Simulation summary

## gas-phase reaction HfCl4(NH3) → HfCl4 + NH3
CCSD(T)//PBE0-D3(BJ) results
remark: not checked against measurements
BDE at 298 K: 94.8 kJ mol⁻¹

## gas-phase reaction Se(SMe)2 → Se(SMe) + SMe
ωB97M(2)//PBE0-D3(BJ) results
remark: not checked against measurements
BDE at 298 K: 209.5 kJ mol⁻¹

## gas-phase reaction AsMe2(NHMe) → AsMe2 + NHMe
CCSD(T)//PBE0-D3(BJ) results
remark: not checked against measurements
BDE at 298 K: 264.1 kJ mol⁻¹

## gas-phase reaction MoF5(NHtBu) → MoF5 + NHtBu
ωB97M-V//PBE0-D3(BJ) results
remark: not checked against measurements; unsure, as CCSD(T) disagrees
BDE at 298 K: 194.0 kJ mol⁻¹
ΔG_r at 298 K and 1 bar: 131 kJ mol⁻¹
ΔG_r at 500 K and 1 bar: 87 kJ mol⁻¹
ΔG_r at 700 K and 1 bar: 44 kJ mol⁻¹

## gas-phase reaction Cd(OEt)2 → Cd(OEt) + OEt
r2SCAN-D4//PBE0-D3(BJ) results
remark: not checked against measurements
BDE at 298 K: 256.2 kJ mol⁻¹

## the gas-phase reaction CrO → Cr + O
PBE0-D3(BJ) results
remark: not checked against measurements
BDE at 298 K: 401.0 kJ mol⁻¹
reaction entropy at a temperature of 298 K and a pressure of 1 bar: 97 J/(mol K)

## gas-phase reaction BH3 → BH2 + H
r2SCAN-D4//PBE0-D3(BJ) results
remark: not checked against measurements
BDE at 298 K: 421.3 kJ mol⁻¹

## the gas-phase reaction Hf(MeCp)2Me(OMe) → Hf(MeCp)Me(OMe) + MeCp
CCSD(T)//PBE0-D3(BJ) results
remark: not checked against measurements
BDE at 298 K: 401.8 kJ mol⁻¹

## the gas-phase reaction GeH3I → GeH2I + H
PBE0-D3(BJ) results
BDE at 298 K: 325.6 kJ mol⁻¹
reaction entropy at a temperature of 298 K and a pressure of 1 bar: 126 J/(mol K)

## gas-phase reaction SiEt(NMe2)3 → SiEt(NMe2)2 + NMe2
ωB97M-V//PBE0-D3(BJ) results
remark: not checked against measurements
BDE at 298 K: 413.9 kJ mol⁻¹
ΔG_r at 298 K and 1 bar: 353 kJ mol⁻¹
ΔG_r at 500 K and 1 bar: 311 kJ mol⁻¹
ΔG_r at 700 K and 1 bar: 270 kJ mol⁻¹

## gas-phase reaction AlCl2(NC4H8) → AlCl2 + NC4H8, NC4H8: pyrrolidino
CCSD(T)//PBE0-D3(BJ) results
remark: not checked against measurements
BDE at 298 K: 390.1 kJ mol⁻¹

## the gas-phase reaction Hf(NMe2)(OMe)3 → Hf(NMe2)(OMe)2 + OMe
PBE0-D3(BJ) results
remark: not checked against measurements
BDE at 298 K: 461.9 kJ mol⁻¹
reaction entropy at a temperature of 298 K and a pressure of 1 bar: 160 J/(mol K)

## the gas-phase reaction Si(NHtBu)(NMe2)3 → Si(NMe2)3 + NHtBu
ωB97M(2)//PBE0-D3(BJ) results
remark: not checked against measurements
BDE at 298 K: 443.9 kJ mol⁻¹

## gas-phase reaction TaCl4(NSi2H6) → TaCl4 + NSi2H6, NSi2H6: disilylamido
ωB97M-V//PBE0-D3(BJ) results
remark: not checked against measurements
BDE at 298 K: 364.2 kJ mol⁻¹
ΔG_r at 298 K and 1 bar: 301 kJ mol⁻¹
ΔG_r at 500 K and 1 bar: 260 kJ mol⁻¹
ΔG_r at 700 K and 1 bar: 220 kJ mol⁻¹

## gas-phase reaction Hf(OMe)3(SMe) → Hf(OMe)3 + SMe
PBE0-D3(BJ) results
remark: not checked against measurements
BDE at 298 K: 359.2 kJ mol⁻¹
reaction entropy at a temperature of 298 K and a pressure of 1 bar: 187 J/(mol K)

## the gas-phase reaction TaCpCl4 → TaCl4 + Cp
ωB97M(2)//PBE0-D3(BJ) results
remark: not checked against measurements
BDE at 298 K: 302.6 kJ mol⁻¹